Within DFT-PBE, monoclinic TeCr3O8 (space group Pm) is found to have an average nearest-neighbor distance at the 6-coordinate Te site of 2.114 Å.
rhombohedral trinickel tellurate (space group R3) was studied in DFT-PBEsol (remark: not the ground state; doubtful), where its average nearest-neighbor distance at the 6-coordinate Te site equals 1.981 Å.
monoclinic copper indium ditelluride (space group C2/m) was studied in DFT-PBE, where its average nearest-neighbor distance at the 6-coordinate Te site equals 2.946 Å.